According to HSE06-D3(BJ)//r²SCAN+rVV10, the etch step (*O)2SiF2 + HF(g) + HF(g) → (*O)SiF3 + *OH + HF(g) (HF breaking the Si-O back bond, with a second HF as the proton's relay; once the site has reacted with 1 HF) on amorphous SiO2 with 4.1 OH per nm² (at a site where one Si atom starts bonded to F at 1.57, F at 1.57, O at 1.61, O at 1.61 Å, 1.45 nm² cell) (remark: r2SCAN+rVV10 missed its lab check on barriers; one patch of a glass that a learned potential made; one site of one small amorphous model; the surface is metastable, as it has a lower form) has an activation energy from the adsorbed state of 1.44 eV, an energy of the transition state relative to the isolated reactants of 0.27 eV and a reverse reaction barrier with the products still adsorbed of 1.09 eV.

According to HSE06-D3(BJ)//r²SCAN+rVV10, the reaction Si-H* + butanal → Si-(butanal·H)* on Si(100) (2×1) reconstructed surface with every dimer atom capped by one H (1.18 nm² cell) (remark: r2SCAN+rVV10 missed its lab check on barriers) has an activation barrier from the adsorbed state of 1.16 eV and an apparent barrier (transition state vs. separated reactants) of 0.77 eV.